We ran r2SCAN+rVV10 on Cs₂LiPa₂Se₆ (C2/m) and found that its depth of the other spin channel's band edge below the valence band maximum is 1.68 eV and its energy of the other spin channel's band edge above the conduction band minimum is 0.26 eV.
We ran r2SCAN+U on o-LuMnO₃ and found that its depth of the other spin channel's band edge below the valence band maximum is 1.75 eV and its energy of the other spin channel's band edge above the conduction band minimum is 1.94 eV.
When Na₂WF₆ (P4₂/mnm) is calculated with r2SCAN+U, the depth of the other spin channel's band edge below the valence band maximum is 3.73 eV and the energy of the other spin channel's band edge above the conduction band minimum is 0.97 eV.
When Ba4Cr2NbS9 (P321) is calculated with DFT-r2SCAN, the depth of the other spin channel's band edge below the valence band maximum is 0.08 eV and the energy of the other spin channel's band edge above the conduction band minimum is 0.02 eV.
When CeWO4Br (Pc) is calculated with r2SCAN+U, the depth of the other spin channel's band edge below the valence band maximum is 0.81 eV and the energy of the other spin channel's band edge above the conduction band minimum is 0.02 eV.
When Ac₂MgVO₆ (R3̄) is calculated with r2SCAN+U, the depth of the other spin channel's band edge below the valence band maximum is 1.48 eV and the energy of the other spin channel's band edge above the conduction band minimum is 0.66 eV.
We ran DFT-r2SCAN on CeSi₃N₅ (P2₁2₁2₁) and found that its depth of the other spin channel's band edge below the valence band maximum is 1.77 eV and its energy of the other spin channel's band edge above the conduction band minimum is 0.77 eV.
When CaMg₂VF₈ (Cmmm) is calculated with r2SCAN+U, the depth of the other spin channel's band edge below the valence band maximum is 4.81 eV and the energy of the other spin channel's band edge above the conduction band minimum is 0.21 eV.
When Na₂CrSbTe₄ (P2/m) is calculated with r2SCAN+rVV10, the depth of the other spin channel's band edge below the valence band maximum is 0.11 eV and the energy of the other spin channel's band edge above the conduction band minimum is 1.13 eV.
We ran r2SCAN+U on LiCaCeCl6 (P-31c) and found that its depth of the other spin channel's band edge below the valence band maximum is 1.89 eV and its energy of the other spin channel's band edge above the conduction band minimum is 0.85 eV.
We ran r2SCAN+U on KNp(AsO4)2 (C2/m) and found that its depth of the other spin channel's band edge below the valence band maximum is 0.30 eV and its energy of the other spin channel's band edge above the conduction band minimum is 0.80 eV.
When In₂NpBr₆ (P2₁/c) is calculated with r2SCAN+U, the depth of the other spin channel's band edge below the valence band maximum is 0.06 eV and the energy of the other spin channel's band edge above the conduction band minimum is 0.77 eV.